compound; symmetry; case; theory; remark; lowest plasmon energy for the most conductive or the average polarisation [eV]
tetragonal Cu1 Sb3 Zr2; P-4m2; -; r2SCAN, for the best-conducting or the mean polarisation; above a zero of ε1 at 1.24 eV that is too damped to count; 16.81
MgZnGe; P4/nmm; -; r2SCAN, for the best-conducting or the mean polarisation; above a zero of ε1 at 1.14 eV that is too damped to count; 14.40
tetragonal ordered SrIn2.5Al0.5; P4/mmm; wavelength: 532, thickness: 10; PBEsol, for the best-conducting or the mean polarisation; -; 11.30
RbBa3Bi4O12; R32; -; r2SCAN, for the best-conducting or the mean polarisation; -; 1.75